diffusion of the pair of substitutional B and a vacancy on Si sites along the (211) twin boundary in C11b MoSi2; DFT-PBEsol (remark: not checked against measurements); ΔE_seg (reference: same defect in bulk MoSi₂, negative = segregation favored) -1.93 eV
diffusion of the Mo self-interstitial along the coincidence interface of tetragonal MoSi2(110) with Ru(0001), matched at 7:19 surface cells, rotated by 4.2°, Ru strained by 1.6% and 1.3%; RPBE (remark: the same calculation in r2SCAN missed its lab check; an idealized interface; metastable, as the host can rebuild around the defect; the defect's lowest form includes an antisite, and might come apart); ΔE_seg (reference: same defect in bulk MoSi₂, negative = segregation favored) -3.31 eV
diffusion of the Si self-interstitial along the coincidence interface of tetragonal MoSi2(110) with two sheets of graphene, matched at 4:13 surface cells, rotated by 13.9°, graphene strained by 2.1% and 1.8%; rev-vdW-DF2 (remark: the same calculation in r2SCAN missed its lab check; an idealized interface); ΔE_seg (reference: same defect in bulk MoSi₂, negative = segregation favored) -4.01 eV